First-principles data

crystal & space group & system & method & calculated widest gap near the Fermi level [eV] & calculated gap between filled and empty levels [eV] \\
\hline
cubic pyrochlore Ca2Ta2O7 & - & platinum atom occupying a tantalum lattice site (Pt_Ta), 1-in-8 replacement & v2-sregTM & 2.042 & 0.000 \\
ZnIn2TiO6 & No. 146 & neutral oxygen vacancy (V_O) (3-fold site), 40 atoms/cell & PBEsol & 1.485 & 1.485 \\